orthorhombic CaAgP in Pnma
functional: r2SCAN meta-GGA
E above hull: 12 meV/atom
cohesion energy: 3.64 eV atom⁻¹
theoretical density: 4.96 g/cc

orthorhombic TaWIr$_2$ in Pmma
functional: r2SCAN meta-GGA
elastic stiffness constant C$_{44}$: 155 GPa
elastic stiffness constant C$_{55}$: 231 GPa
elastic stiffness constant C$_{66}$: 185 GPa

F12Na6Ru in P-1
functional: r2SCAN meta-GGA
E above hull: 56 meV/atom
cohesion energy: 3.71 eV atom⁻¹
theoretical density: 3.00 g/cc

Ti5AgZn4 in P4/mmm
functional: r2SCAN meta-GGA
K$_0$: 116 GPa

monoclinic RaHgF$_4$ in C2/c
functional: r2SCAN meta-GGA
effective mass m$_n$* for electrons 6° away from the a axis: 0.54 mₑ
m$_e$* along b: 0.61 mₑ
electron effective mass at 6° from the normal to the ab plane: 0.68 mₑ

rhombohedral ZnGe(SO$_4$)$_3$ in R3c
functional: r2SCAN with spin–orbit coupling
spin-orbit-induced spin splitting in the valence band: 2 meV
SOC-induced conduction-band spin splitting: 0.00 meV

Hf2ZrMn in Cmcm
functional: r2SCAN with spin–orbit coupling
anisotropy constant K: 1.11 MJ/m³
magnetocrystalline anisotropy (MCA): 0.57 meV per magnetic atom

monoclinic LaCoSn in C2/m
functional: r2SCAN meta-GGA
mean atomic volume: 23.4 Å³/atom

cubic Tb$_4$RhCd in F$\bar{4}$3m
functional: r2SCAN meta-GGA
C$_{abs}$/V of a small sphere in water (400–700 nm): 15 μm²/μm³
C$_{abs}$/V of a small sphere in water (700–1350 nm): 5.7 μm²/μm³

NbFe2Pt in P4/mmm
functional: r2SCAN meta-GGA
reflectivity (450 nm): 61 %
reflectivity (550 nm): 62 %
reflectivity (633 nm): 61 %
reflectivity (650 nm): 61 %

orthorhombic Ca$_3$La$_3$Au$_4$ in Amm2
functional: r2SCAN meta-GGA
bulk resistivity times mean free path along the axis where the product is largest: 32.6 ×10⁻¹⁶ Ω m²

monoclinic Y$_3$RhPt in P2$_1$/c
functional: r2SCAN meta-GGA
d$_{NN}$(Y–Rh): 2.76 Å
d$_{NN}$(Y–Pt): 2.82 Å

triclinic Ba$_4$Pu$_3$MoO$_{12}$ in P$\bar{1}$
functional: r2SCAN+U
formation enthalpy: -3.16 eV atom⁻¹

tetragonal La$_2$RuIr$_3$Ge$_4$ in P$\bar{4}$m2
functional: r2SCAN meta-GGA
theoretical E$_{gap}$ with SO coupling: 0.00 eV

tetragonal NdMn$_{12}$ in I$\bar{4}$m2
functional: r2SCAN meta-GGA
N_5d(E$_F$) of Nd in states/(eV·Nd atom): 0.79
N_3d(E$_F$) of Mn in states/(eV·Mn atom): 0.31

MgZrAu6 in C2/m
functional: r2SCAN meta-GGA
interband ε$_2$ at 3 eV: 15
interband ε$_2$ at 5 eV: 7.1